At the transition-state theory on rev-vdW-DF2//r²SCAN+rVV10 level, the reaction O-H* + Ru(tmm)(CO)3 → O-Ru(CO)3(tmm·H)* (Ru(tmm)(CO)3 = tricarbonyl(trimethylenemethane)ruthenium) at a full inhibitor layer of (dimethylamino)trimethylsilane (bound by SiMe3(NMe2) + H* → SiC3H9* + C2H7N; 2.7 per nm²), less one molecule per cell, on model native oxide of Mo: a-MoO$_{3}$, 4.1 OH nm⁻² (1.46 nm² periodic slab, gas held at 10 Pa) (remark: not checked against measurements; from a constrained structure, not a true saddle; one patch of a glass that a learned potential made; with estimated vibrations) shows a log10 of the reverse rate constant in s⁻¹ at 250 °C of 6.3.

According to transition-state theory on HSE06-D3(BJ)//r²SCAN+rVV10, the reaction O-H* + Hf(NEtMe)4 → O-Hf(NEtMe)3* + HNEtMe (Hf(NEtMe)4 = tetrakis(ethylmethylamido)hafnium) at a full inhibitor layer of trimethoxy(propyl)silane (bound by Si(nPr)(OMe)3 + H* → SiC5H13O2* + CH4O; 2.8 per nm²), less one molecule per cell, on amorphous SiO2 with 4.1 OH per nm² (1.45 nm² cell, gas at 10 Pa) (remark: not checked against measurements; from a constrained structure, not a true saddle; one patch of a glass that a learned potential made; the slab has a lower form; with estimated vibrations) has a log10 of the reverse rate constant in s⁻¹ at 250 °C of 6.6 and a base-10 logarithm of the reactive sticking coefficient, 250 °C of -4.3.

At the transition-state theory on optB88-vdW//r²SCAN+rVV10 level, the reaction BuCHCH2 → C6H11* + H* (by C-H scission, on the surface's metal atoms; BuCHCH2 = 1-hexene) on bare TiN(100) (1.16 nm² cell, gas at 10 Pa) (remark: r2SCAN+rVV10 missed its lab check on sticking probabilities) shows a log10 of the reverse rate constant in s⁻¹ at 250 °C of 5.3 and a base-10 logarithm of the reactive sticking coefficient, 250 °C of -8.8.

According to transition-state theory on optB88-vdW//r²SCAN+rVV10, the reaction HfCp(NMe2)3 → C11H22HfN3* + H* (by C-H scission; HfCp(NMe2)3 = (cyclopentadienyl)tris(dimethylamido)hafnium) at a full inhibitor layer of ethanol (bound by EtOH → C2H5O* + ½ H2; 6.7 per nm²) on bare W(110) surface (1.48 nm² periodic slab, gas held at 10 Pa) (remark: not checked against measurements; a product has no bond to the surface, and might desorb; an unconfirmed saddle; with estimated vibrations) has a log10 of the reverse rate constant in s⁻¹ at 250 °C of -0.5.